Task: estimate the PBEsol ΔSCF on r2SCAN+rVV10 geometries result for a surface Al atom (bonded to 4 O, and to F of the adsorbate; 1.4 Å below the adsorbate-free surface's top heavy atom) beside reacted MoF6 (split into F5MoO (with O from the slab, with no bond to the surface) and F (on Al)) on non-crystalline Al2O3 carrying 7.2 OH per nm² of surface (coverage = 0.90/nm2) (remark: its lab check passed, but had no case like this; one small patch, and a learned potential made the glass; the surface is metastable, as it has a lower form; includes a rearrangement of the slab; other products may be lower).
Answer: Al 2p3/2 core-level shift with respect to the substrate line 0.35 eV

Q: What does r2SCAN ΔSCF on r2SCAN+rVV10 geometries give for a surface Al atom (bonded to 6 Ru and 4 Al, and to Cl and W of the adsorbate; level with the adsorbate-free surface's top heavy atom) beside reacted WOCl4 (split into Cl3OW (on Al and Ru) and Cl (on Al and Ru)) on bare (110) face of RuAl (coverage = 1.00/nm2) (remark: its lab check passed, but had no case like this; other products may be lower)?
A: The Al 2p3/2 core-level shift with respect to the substrate line is 0.78 eV, the Al 2p3/2 initial-state shift vs. the substrate line is 0.86 eV and the relaxation contribution to the Al 2p3/2 chemical shift with respect to the substrate peak is -0.08 eV.

Task: estimate the RPBE ΔSCF on r2SCAN+rVV10 geometries result for an Al atom (bonded to 3 N, and to Ni of the surface) of intact adsorbed Al(NMe2)3 on bare (110) face of NiAl (coverage = 1.08/nm2) (remark: not checked against measurements).
Answer: core-level Al 2p3/2 binding-energy shift (relative to Al bonded to 3 N in gaseous Al(NMe2)3, after adding the adsorbate-free surface's work function) -1.02 eV

Q: What does HSE06 ΔSCF on r2SCAN+rVV10 geometries give for a surface Al atom (bonded to 3 N, and to Cl of the adsorbate; level with the adsorbate-free surface's top heavy atom; Al-N 1.78 to 1.90 Å, Al-adsorbate Cl 2.36 Å; one of 2 alike) beside intact adsorbed HfCl4 on bare (10-10) face of AlN (coverage = 1.08/nm2) (remark: its lab check passed, but had no case like this)?
A: The Al 2p3/2 core-level shift with respect to the substrate line is 0.59 eV.